crystal, space group, functional, result
LaRhCN, P4/nmm, DFT-r2SCAN, atomic volume 14 A^3/atom
tetragonal Ti2NiIr2AgAl2, "P-4m2, tetragonal", DFT-r2SCAN, bulk modulus B0 196 GPa